Relaxed structures from a DFT study of Al(CH3)3 adsorbed on Rh(211) precovered with 1.7 hfac per nm²

They can include metastable forms and reference structures, such as a clean host or a free molecule. Learned potentials proposed many of the starting structures, and made any amorphous part.

A slab (AlC18F18H12O6Rh120), relaxed in rev-vdW-DF2 with the first 60 atoms held:
175
Lattice="13.4753 0 0 -2.6951 13.2031 0 0 0 32.5" pbc="T T F"
Rh 6.738 0 6
Rh -0.27 1.32 6
Rh 6.199 2.641 6
Rh -0.808 3.961 6
Rh 5.66 5.281 6
Rh -1.347 6.601 6
Rh 5.121 7.922 6
Rh -1.887 9.242 6
Rh 4.582 10.562 6
Rh -2.426 11.883 6
Rh 2.156 0.44 6.778
Rh 8.624 1.76 6.778
Rh 1.617 3.081 6.778
Rh 8.085 4.401 6.778
Rh 1.078 5.721 6.778
Rh 7.546 7.042 6.778
Rh 0.539 8.362 6.778
Rh 7.007 9.682 6.778
Rh 0 11.002 6.778
Rh 6.468 12.323 6.778
Rh 11.05 0.88 7.556
Rh 4.043 2.2 7.556
Rh 10.511 3.521 7.556
Rh 3.504 4.841 7.556
Rh 9.972 6.161 7.556
Rh 2.965 7.482 7.556
Rh 9.433 8.802 7.556
Rh 2.426 10.122 7.556
Rh 8.894 11.443 7.556
Rh 1.887 12.763 7.556
Rh 0 0 8.334
Rh 6.468 1.32 8.334
Rh -0.539 2.641 8.334
Rh 5.929 3.961 8.334
Rh -1.078 5.281 8.334
Rh 5.39 6.601 8.334
Rh -1.617 7.922 8.334
Rh 4.851 9.242 8.334
Rh -2.156 10.562 8.334
Rh 4.312 11.883 8.334
Rh 8.894 0.44 9.112
Rh 1.887 1.76 9.112
Rh 8.355 3.081 9.112
Rh 1.347 4.401 9.112
Rh 7.816 5.721 9.112
Rh 0.808 7.042 9.112
Rh 7.277 8.362 9.112
Rh 0.27 9.682 9.112
Rh 6.738 11.002 9.112
Rh -0.269 12.323 9.112
Rh 4.312 0.88 9.89
Rh 10.78 2.2 9.89
Rh 3.773 3.521 9.89
Rh 10.241 4.841 9.89
Rh 3.234 6.161 9.89
Rh 9.702 7.482 9.89
Rh 2.695 8.802 9.89
Rh 9.163 10.122 9.89
Rh 2.156 11.443 9.89
Rh 8.624 12.763 9.89
Rh 6.18 2.639 10.649
Rh 5.104 7.919 10.647
Rh 11.563 9.235 10.647
Rh 11.029 11.882 10.646
Rh 13.185 1.321 10.655
Rh 12.639 3.955 10.663
Rh 5.641 5.274 10.654
Rh 12.108 6.593 10.653
Rh 4.564 10.56 10.652
Rh 4.017 13.2 10.653
Rh 2.138 0.434 11.387
Rh 8.598 1.758 11.402
Rh 1.591 3.082 11.398
Rh 8.062 4.401 11.425
Rh 1.053 5.717 11.393
Rh 7.521 7.031 11.415
Rh 0.51 8.356 11.4
Rh 6.994 9.676 11.388
Rh -0.03 10.992 11.4
Rh 6.445 12.322 11.395
Rh 11.054 0.883 12.22
Rh 4.043 2.199 12.184
Rh 3.504 4.867 12.212
Rh 9.969 6.144 12.196
Rh 2.965 7.49 12.179
Rh 9.439 8.804 12.22
Rh 2.431 10.115 12.206
Rh 8.897 11.445 12.179
Rh 1.889 12.731 12.214
Rh 10.514 3.504 12.252
Rh 0.016 0.011 13.007
Rh 6.453 1.314 13.024
Rh -0.526 2.646 13.033
Rh 5.93 3.961 13.022
Rh -1.069 5.275 13.031
Rh 5.386 6.611 13.006
Rh -1.607 7.92 13.015
Rh 4.867 9.241 13.011
Rh 11.313 10.569 13.006
Rh 4.325 11.875 13.026
Rh 8.849 0.434 13.692
Rh 1.876 1.761 13.689
Rh 8.322 3.041 13.692
Rh 1.358 4.41 13.704
Rh 7.789 5.735 13.749
Rh 0.779 7.024 13.684
Rh 7.289 8.387 13.689
Rh 0.23 9.693 13.688
Rh 6.708 10.992 13.68
Rh -0.283 12.327 13.691
Rh 4.253 0.886 14.418
Rh 3.735 3.489 14.423
Rh 9.71 7.483 14.444
Rh 10.736 2.167 14.479
Rh 10.179 4.824 14.519
Rh 3.2 6.161 14.489
Rh 2.638 8.777 14.461
Rh 9.122 10.134 14.466
Rh 2.126 11.446 14.461
Rh 8.594 12.736 14.47
O 7.277 5.572 15.804
O 3.582 6.872 16.33
C 3.395 8.188 16.342
O 9.608 10.782 16.297
C 9.428 12.096 16.323
C 10.314 5.855 16.448
O 9.909 7.111 16.391
F -1.673 12.345 16.416
C 9.414 4.708 16.549
C 7.978 4.831 16.532
F 5.765 8.41 16.506
C 2.015 8.689 16.515
O 1.915 11.114 16.512
C 8.058 12.615 16.517
O 10.612 1.823 16.558
F -0.879 6.551 16.58
F -0.163 0.961 16.684
F 4.608 10.259 16.651
H 1.326 7.88 16.786
H 7.366 11.817 16.815
C 4.6 8.934 16.939
C 10.643 12.831 16.91
F 12.182 4.448 17.032
C 1.587 9.99 16.969
C 10.43 0.704 17.086
F 7.38 2.614 17.133
H 9.803 3.85 17.103
C 11.689 5.705 17.125
C 7.186 3.914 17.498
F 5.873 4.165 17.453
F -0.674 9.588 17.535
C 0.501 10.001 18.074
F 4.577 8.818 18.29
F 10.671 12.648 18.255
F 8.507 0.144 18.356
F 11.59 6.009 18.439
C 9.744 0.685 18.472
F 0.33 11.226 18.583
F 7.613 4.059 18.768
F 9.631 1.915 18.991
F 0.821 9.154 19.077
F 7.756 13.123 19.332
H 10.947 10.213 19.973
H 10.365 8.768 20.785
C 11.016 9.648 20.918
H -1.424 9.288 21.01
H 7.977 11.068 21.571
Al 10.409 10.774 22.41
C 8.494 11.199 22.534
H 8.305 12.226 22.883
H 7.993 10.53 23.255
H -1.52 12.55 23.38
C -1.808 11.536 23.711
H -0.875 10.963 23.812
H -2.248 11.656 24.712

A slab (AlC18F18H12O6Rh120), relaxed in rev-vdW-DF2 with the first 60 atoms held:
175
Lattice="13.4753 0 0 -2.6951 13.2031 0 0 0 32.5" pbc="T T F"
Rh 6.738 0 6
Rh -0.27 1.32 6
Rh 6.199 2.641 6
Rh -0.808 3.961 6
Rh 5.66 5.281 6
Rh -1.347 6.601 6
Rh 5.121 7.922 6
Rh -1.887 9.242 6
Rh 4.582 10.562 6
Rh -2.426 11.883 6
Rh 2.156 0.44 6.778
Rh 8.624 1.76 6.778
Rh 1.617 3.081 6.778
Rh 8.085 4.401 6.778
Rh 1.078 5.721 6.778
Rh 7.546 7.042 6.778
Rh 0.539 8.362 6.778
Rh 7.007 9.682 6.778
Rh 0 11.002 6.778
Rh 6.468 12.323 6.778
Rh 11.05 0.88 7.556
Rh 4.043 2.2 7.556
Rh 10.511 3.521 7.556
Rh 3.504 4.841 7.556
Rh 9.972 6.161 7.556
Rh 2.965 7.482 7.556
Rh 9.433 8.802 7.556
Rh 2.426 10.122 7.556
Rh 8.894 11.443 7.556
Rh 1.887 12.763 7.556
Rh 0 0 8.334
Rh 6.468 1.32 8.334
Rh -0.539 2.641 8.334
Rh 5.929 3.961 8.334
Rh -1.078 5.281 8.334
Rh 5.39 6.601 8.334
Rh -1.617 7.922 8.334
Rh 4.851 9.242 8.334
Rh -2.156 10.562 8.334
Rh 4.312 11.883 8.334
Rh 8.894 0.44 9.112
Rh 1.887 1.76 9.112
Rh 8.355 3.081 9.112
Rh 1.347 4.401 9.112
Rh 7.816 5.721 9.112
Rh 0.808 7.042 9.112
Rh 7.277 8.362 9.112
Rh 0.27 9.682 9.112
Rh 6.738 11.002 9.112
Rh -0.269 12.323 9.112
Rh 4.312 0.88 9.89
Rh 10.78 2.2 9.89
Rh 3.773 3.521 9.89
Rh 10.241 4.841 9.89
Rh 3.234 6.161 9.89
Rh 9.702 7.482 9.89
Rh 2.695 8.802 9.89
Rh 9.163 10.122 9.89
Rh 2.156 11.443 9.89
Rh 8.624 12.763 9.89
Rh 6.179 2.639 10.649
Rh 5.104 7.919 10.647
Rh 11.562 9.235 10.646
Rh 11.029 11.882 10.646
Rh 13.185 1.321 10.654
Rh 12.639 3.956 10.662
Rh 5.641 5.274 10.653
Rh 12.107 6.593 10.652
Rh 4.564 10.56 10.653
Rh 4.017 13.2 10.653
Rh 2.138 0.434 11.387
Rh 8.597 1.757 11.401
Rh 1.59 3.082 11.398
Rh 8.061 4.401 11.424
Rh 1.053 5.717 11.392
Rh 7.521 7.033 11.415
Rh 0.511 8.356 11.4
Rh 6.994 9.676 11.388
Rh -0.03 10.993 11.4
Rh 6.444 12.322 11.395
Rh 11.053 0.883 12.219
Rh 4.043 2.199 12.184
Rh 3.504 4.867 12.212
Rh 9.969 6.145 12.197
Rh 2.966 7.49 12.179
Rh 9.439 8.805 12.221
Rh 2.431 10.116 12.206
Rh 8.896 11.445 12.179
Rh 1.888 12.731 12.216
Rh 10.514 3.505 12.25
Rh 0.016 0.011 13.006
Rh 6.453 1.314 13.023
Rh -0.525 2.646 13.032
Rh 5.93 3.962 13.022
Rh -1.07 5.275 13.031
Rh 5.386 6.611 13.006
Rh -1.607 7.921 13.014
Rh 4.867 9.242 13.012
Rh 11.313 10.57 13.005
Rh 4.321 11.875 13.029
Rh 8.849 0.434 13.692
Rh 1.876 1.761 13.688
Rh 8.323 3.041 13.689
Rh 1.359 4.411 13.703
Rh 7.79 5.735 13.746
Rh 0.778 7.022 13.682
Rh 7.29 8.388 13.691
Rh 0.228 9.692 13.688
Rh 6.707 10.993 13.681
Rh -0.284 12.329 13.691
Rh 4.254 0.887 14.419
Rh 3.735 3.49 14.422
Rh 9.711 7.484 14.445
Rh 10.741 2.169 14.476
Rh 10.182 4.823 14.519
Rh 3.204 6.159 14.489
Rh 2.637 8.774 14.458
Rh 9.122 10.136 14.466
Rh 2.121 11.444 14.468
Rh 8.592 12.739 14.469
O 7.285 5.576 15.81
O 3.613 6.881 16.322
C 3.399 8.193 16.34
O 9.617 10.792 16.292
C 9.44 12.106 16.317
O 9.901 7.114 16.395
F -1.659 12.358 16.374
C 7.985 4.807 16.512
C 10.311 5.861 16.455
F 5.762 8.46 16.535
C 2.008 8.659 16.51
O 1.857 11.083 16.509
C 8.074 12.631 16.521
O 10.64 1.838 16.555
C 9.421 4.709 16.556
F -0.878 6.552 16.555
F -0.148 0.974 16.652
F 4.569 10.286 16.651
H 1.338 7.832 16.773
H 7.38 11.837 16.829
C 4.582 8.964 16.949
C 1.536 9.948 16.947
C 10.663 12.844 16.884
F 7.475 2.545 17.045
C 10.462 0.723 17.092
H 9.817 3.849 17.101
F 12.179 4.461 17.055
C 11.69 5.72 17.124
F 5.872 4.008 17.307
C 7.194 3.827 17.417
F -0.766 9.608 17.367
C 0.396 9.928 17.995
F 10.712 12.668 18.226
F 4.541 8.858 18.301
F 8.568 0.17 18.407
F 11.608 6.055 18.434
C 9.805 0.717 18.492
F 0.247 11.115 18.59
F 7.545 3.971 18.71
F 0.619 8.991 18.948
F 9.698 1.952 19
F 7.838 13.167 19.344
H 11.015 7.051 21.146
H 11.452 5.621 22.106
C 11.378 6.719 22.134
H 0.566 9.941 22.058
H -1.205 10.061 22.183
H 1.322 5.723 22.287
Al -0.408 7.614 22.587
C -0.315 9.576 22.612
H 10.581 6.98 22.85
C 1.193 6.552 23.001
H 2.121 7.143 23.003
H -0.203 9.955 23.642
H 1.104 6.083 23.996

A slab (C15F18H3O6Rh120), relaxed in rev-vdW-DF2 with the first 60 atoms held:
162
Lattice="13.4753 0 0 -2.6951 13.2031 0 0 0 30" pbc="T T F"
Rh 6.738 0 6
Rh -0.27 1.32 6
Rh 6.199 2.641 6
Rh -0.808 3.961 6
Rh 5.66 5.281 6
Rh -1.347 6.601 6
Rh 5.121 7.922 6
Rh -1.887 9.242 6
Rh 4.582 10.562 6
Rh -2.426 11.883 6
Rh 2.156 0.44 6.778
Rh 8.624 1.76 6.778
Rh 1.617 3.081 6.778
Rh 8.085 4.401 6.778
Rh 1.078 5.721 6.778
Rh 7.546 7.042 6.778
Rh 0.539 8.362 6.778
Rh 7.007 9.682 6.778
Rh 0 11.002 6.778
Rh 6.468 12.323 6.778
Rh 11.05 0.88 7.556
Rh 4.043 2.2 7.556
Rh 10.511 3.521 7.556
Rh 3.504 4.841 7.556
Rh 9.972 6.161 7.556
Rh 2.965 7.482 7.556
Rh 9.433 8.802 7.556
Rh 2.426 10.122 7.556
Rh 8.894 11.443 7.556
Rh 1.887 12.763 7.556
Rh 0 0 8.334
Rh 6.468 1.32 8.334
Rh -0.539 2.641 8.334
Rh 5.929 3.961 8.334
Rh -1.078 5.281 8.334
Rh 5.39 6.601 8.334
Rh -1.617 7.922 8.334
Rh 4.851 9.242 8.334
Rh -2.156 10.562 8.334
Rh 4.312 11.883 8.334
Rh 8.894 0.44 9.112
Rh 1.887 1.76 9.112
Rh 8.355 3.081 9.112
Rh 1.347 4.401 9.112
Rh 7.816 5.721 9.112
Rh 0.808 7.042 9.112
Rh 7.277 8.362 9.112
Rh 0.27 9.682 9.112
Rh 6.738 11.002 9.112
Rh -0.269 12.323 9.112
Rh 4.312 0.88 9.89
Rh 10.78 2.2 9.89
Rh 3.773 3.521 9.89
Rh 10.241 4.841 9.89
Rh 3.234 6.161 9.89
Rh 9.702 7.482 9.89
Rh 2.695 8.802 9.89
Rh 9.163 10.122 9.89
Rh 2.156 11.443 9.89
Rh 8.624 12.763 9.89
Rh 6.719 0 10.642
Rh 12.1 6.591 10.649
Rh 11.569 9.241 10.647
Rh 4.565 10.558 10.643
Rh 13.177 1.327 10.677
Rh 6.179 2.645 10.654
Rh 12.652 3.948 10.661
Rh 5.646 5.274 10.653
Rh 5.097 7.911 10.651
Rh 11.032 11.889 10.654
Rh 2.119 0.453 11.436
Rh 8.604 1.752 11.401
Rh 1.585 3.071 11.405
Rh 8.074 4.399 11.394
Rh 1.049 5.72 11.395
Rh 7.516 7.03 11.396
Rh 0.509 8.354 11.402
Rh 6.974 9.676 11.399
Rh -0.021 10.999 11.385
Rh 6.449 12.319 11.401
Rh 11.074 0.855 12.237
Rh 4.058 2.178 12.204
Rh 10.53 3.512 12.182
Rh 3.494 4.844 12.178
Rh 9.973 6.177 12.224
Rh 2.962 7.503 12.212
Rh 9.428 8.805 12.176
Rh 2.419 10.128 12.174
Rh 8.899 11.434 12.208
Rh 1.886 12.751 12.184
Rh 6.478 1.329 13.011
Rh -1.068 5.296 12.985
Rh 5.382 6.598 13.024
Rh 11.856 7.92 13.014
Rh 4.849 9.241 13.025
Rh -2.138 10.558 13.014
Rh 4.31 11.888 12.98
Rh -2.685 13.192 13.025
Rh 5.905 3.969 13.052
Rh -0.521 2.643 13.268
Rh 8.868 0.441 13.7
Rh 1.929 1.695 13.736
Rh 8.307 3.075 13.695
Rh 1.33 4.445 13.732
Rh 7.812 5.717 13.695
Rh 0.823 7.063 13.7
Rh 7.231 8.342 13.677
Rh 0.245 9.676 13.691
Rh 6.688 11.01 13.682
Rh -0.273 12.284 13.687
Rh 3.723 3.502 14.432
Rh 10.177 4.815 14.435
Rh 3.224 6.17 14.425
Rh 4.323 0.825 14.452
Rh 10.686 2.214 14.477
Rh 9.628 7.491 14.468
Rh 2.671 8.813 14.496
Rh 9.089 10.089 14.462
Rh 2.194 11.433 14.488
Rh 8.569 12.736 14.471
C -0.292 2.839 15.44
O 2.078 2.739 15.643
C 1 3.617 15.613
H -0.092 1.8 15.742
O 11.459 4.54 15.9
C 11.848 3.256 15.967
H 4.475 11.452 16.076
C 3.44 11.796 16.178
O 9.964 8.107 16.339
C 9.817 9.427 16.349
F -1.304 9.641 16.319
O 4.969 0.7 16.43
O 2.933 9.453 16.388
C 8.466 9.989 16.491
C 2.502 10.703 16.484
O 8.362 12.403 16.518
C 3.291 13.176 16.584
F 8.36 0.216 16.74
F 0.279 5.645 16.71
F 11.031 11.477 16.683
C 1.133 4.612 16.78
F 2.402 5.147 16.829
H 7.737 9.213 16.761
C 11.056 10.14 16.894
C 8.155 11.294 17.049
F 7.141 1.989 17.128
F 0.454 11.776 17.191
C 7.187 0.658 17.273
C 11.42 2.657 17.334
F 10.082 2.401 17.351
F 12.066 1.507 17.621
C 1.431 10.921 17.578
F 0.868 9.763 17.939
F 0.946 3.985 17.961
F 11.154 9.942 18.228
F 6.144 10.86 18.22
F 11.664 3.524 18.336
C 7.423 11.297 18.411
F 7.195 0.366 18.589
F 2.015 11.46 18.682
F 7.385 12.509 18.964
F 8.02 10.443 19.269
